First-principles data

Task: estimate the r²SCAN+SOC result for conduction electrons in Ag2Te3Zr in C2/m, monoclinic (remark: The undoped crystal's own electrons and holes change the coefficient by 10 μV/K or more up to 10¹⁹ per cm³ at 600 K and up to 10²⁰ at 900 K, and the second set's often at heavier doping and lower temperature too. Those values, of which some even have their sign reversed, hang on the gap, and on giving electrons and holes the same relaxation time. r2SCAN usually makes a gap too narrow. HSE06 gives these bands a gap of 0.77 eV).
Answer: maximum PF/τ at 300 K 11 ×10¹⁰ W/(m K² s), maximum PF/τ at 600 K 18 ×10¹⁰ W/(m K² s) and maximum PF/τ at 900 K 21 ×10¹⁰ W/(m K² s)

Task: estimate the HSE06+SOC result for conduction electrons in CuGaSTe in Cc, monoclinic.
Answer: maximum S²σ/τ at 300 K for abs(S) ≥ 100 μV/K 1.5 ×10¹⁰ W/(m K² s) and maximum S²σ/τ at 600 K for abs(S) ≥ 100 μV/K 9.7 ×10¹⁰ W/(m K² s)

Q: What does HSE06+SOC give for positive charge carriers (holes) in Te3Tl2 in C2/c, monoclinic?
A: The maximum S²σ/τ at 300 K for abs(S) ≥ 100 μV/K is 16 ×10¹⁰ W/(m K² s).

Q: What does HSE06+SOC give for conduction electrons in ordered Hg0.25Zn0.75S in P-43m, cubic?
A: The maximum PF/τ at 300 K is 1.7 ×10¹⁰ W/(m K² s), the maximum PF/τ at 600 K is 4.6 ×10¹⁰ W/(m K² s) and the maximum PF/τ at 900 K is 8.3 ×10¹⁰ W/(m K² s).